IrAl (space group R-3m) by PBEsol (remark: doubtful) → density of states within about 0.4 eV of the Fermi level 0.269 states/eV per atom
Ta3W3N4 (space group P4mm, No. 99) by WC → density of states within about 0.4 eV of the Fermi level 0.297 states/eV per atom
TaMoN2 (space group P3, No. 143), In_Mo defect (site 2 of 3), 1 out of 9 by PBEsol → density of states within about 0.4 eV of the Fermi level 0.427 states/eV per atom
Mg6CuSb (space group Amm2), In substituting for Mg (next to 10 Mg and 2 Sb), 8.33% In by PBEsol → density of states within about 0.4 eV of the Fermi level 0.352 states/eV per atom
Ta3Nb2WC6 (space group P-62m) by LDA → density of states within about 0.4 eV of the Fermi level 0.680 states/eV per atom, energy of mixing from TaNbC2 and TaWC2 in the P-6m2 structure 12.68 meV/atom
Ti7C2N5 (space group C2/m, No. 12) by RPBE → density of states within about 0.4 eV of the Fermi level 0.367 states/eV per atom
rutile-type RuO2 by LAK → density of states within about 0.4 eV of the Fermi level 0.553 states/eV per atom
ZrPtGe2 (space group Pmn21) by optB88-vdW → density of states within about 0.4 eV of the Fermi level 0.409 states/eV per atom
Ti8C5 (space group R-3m, No. 166), V_C^{0} defect (site 3 of 3), cell size N_atoms = 26 by PBEsol → density of states within about 0.4 eV of the Fermi level 0.584 states/eV per atom
Zr3CN2 (space group P-3m1), O substituting for N, 1 in 8 by PBEsol → density of states within about 0.4 eV of the Fermi level 0.306 states/eV per atom
TaNbN2 (space group Cm, No. 8), Hf_Nb defect (site 1 of 2), 1 out of 6 by PBE (remark: doubtful) → density of states within about 0.4 eV of the Fermi level 0.198 states/eV per atom
rutile IrO2, V_Ir^{0} defect, cell size N_atoms = 24 by MS2 → density of states within about 0.4 eV of the Fermi level 0.516 states/eV per atom
In2SbBi, Sn substituting for Bi (site 2 of 3) in a sheet, 1 in 6 by r2SCAN (remark: doubtful) → density of states within about 0.4 eV of the Fermi level 0.326 states/eV per atom
TaWS3Te (space group P3m1, No. 156) by r²SCAN+D3(BJ) → density of states within about 0.4 eV of the Fermi level 0.366 states/eV per atom
Si3C2Ge (space group Pm, No. 6) by PBE → density of states within about 0.4 eV of the Fermi level 0.130 states/eV per atom
Lu3ScS4 (space group Pm-3m, No. 221), V_Sc^{0} defect, cell size N_atoms = 32 by r2SCAN → density of states within about 0.4 eV of the Fermi level 0.396 states/eV per atom
Ti3VSi4 (space group Pmmm, No. 47), Mn_Ti defect (site 2 of 3), dopant: Mn, 16.7% by optB88-vdW → density of states within about 0.4 eV of the Fermi level 0.689 states/eV per atom, spin polarisation near the Fermi level 5.11 %, largest spin moment on one atom 1.802 μB
BaHg (space group Pm-3m, No. 221), Cd_Hg defect, 1 out of 16 by PBE → density of states within about 0.4 eV of the Fermi level 0.798 states/eV per atom
NbMoTe4 (space group P-6m2), Sb substituting for Te (next to 3 Mo), under +2.4% of biaxial strain in the (0001) plane, 25% Sb by rev-vdW-DF2 (remark: doubtful) → density of states within about 0.4 eV of the Fermi level 0.836 states/eV per atom
LiCo6P4 (space group P-6m2), Te substituting for P (9-fold site), 25% Te by WC → density of states within about 0.4 eV of the Fermi level 0.640 states/eV per atom
TaTi3Si4 (space group Pmmm, No. 47), V_Si^{0} defect (site 1 of 2), cell size N_atoms = 32 by PBE → density of states within about 0.4 eV of the Fermi level 0.645 states/eV per atom
RuCuAl3 (space group I4mm, No. 107), Sn_Al defect (next to 2 Al, 4 Cu and 4 Ru), 1 out of 15 by PBE (remark: doubtful) → density of states within about 0.4 eV of the Fermi level 0.362 states/eV per atom
CoNi3Si8 (space group Pmmm, No. 47), Sn_Si defect (next to 1 Co and 3 Ni), 1 out of 16 by LDA → density of states within about 0.4 eV of the Fermi level 0.234 states/eV per atom
rocksalt SnP by PBE → density of states within about 0.4 eV of the Fermi level 0.323 states/eV per atom
RhCo (space group Amm2, No. 38), biaxially strained by -1.2% in the (10-10) plane by PBEsol → density of states within about 0.4 eV of the Fermi level 1.234 states/eV per atom, spin polarisation near the Fermi level -3.42 %, largest spin moment on one atom 1.852 μB
Ta3Nb3Sn2 (space group Pmm2, No. 25) by LDA (remark: doubtful) → density of states within about 0.4 eV of the Fermi level 0.973 states/eV per atom
WMo3N4 (space group Cm, No. 8) by optB88-vdW → density of states within about 0.4 eV of the Fermi level 0.378 states/eV per atom
Fe4Co (space group R-3m, No. 166) by MS2 → density of states within about 0.4 eV of the Fermi level 0.596 states/eV per atom, spin polarisation near the Fermi level -10.35 %, largest spin moment on one atom 2.675 μB
TaW3S6Te2 (space group P3m1), As substituting for Te (next to 3 Ta), 1 in 6 by r²SCAN+D3(BJ) → density of states within about 0.4 eV of the Fermi level 0.246 states/eV per atom
Mn3IrN (space group R-3m, No. 166) by r2SCAN (remark: not the ground state) → density of states within about 0.4 eV of the Fermi level 0.681 states/eV per atom, spin polarisation near the Fermi level 7.94 %, largest spin moment on one atom 3.338 μB
RuB2 (space group Pmmn), neutral H interstitial, 24-atom cell by revTPSS → density of states within about 0.4 eV of the Fermi level 0.283 states/eV per atom
Nb3CN2 (space group P-6m2, No. 187) by PBE → density of states within about 0.4 eV of the Fermi level 0.398 states/eV per atom